formula	case	method	remark	result
additional gallium atom in the amorphous HfO2 matrix	mean over cells' lowest sites	HSE06 on r2SCAN geometries	not checked against measurements; a learned potential made the glass	E(3+/+) - E_VBM 3.63 eV
a-InGaZnO (In:Ga:Zn = 3:1:2)	Zn atom (neighbours O at 1.95, 2.02 and 2.03 Å; H at 1.75 Å; nearest metal In at 2.93 Å; 1.74 Å from the defect) at an O vacancy holding one H (charge -1; as H on metal; the missing O was bonded to 1 In and 3 Zn; nearest metals Zn at 1.7 Å, Zn at 1.9 Å, In at 2.0 Å, Zn at 2.1 Å and Zn at 3.3 Å)	DFT-r2SCAN	such values missed their lab check; a learned potential made the glass; it may ionize in a larger cell; metals trap two of the electrons, and in HSE06 such forms are almost never as stable as charge +1	C_Q(⁶⁷Zn) -15.4 MHz; asymmetry parameter η of the electric field gradient tensor 0.83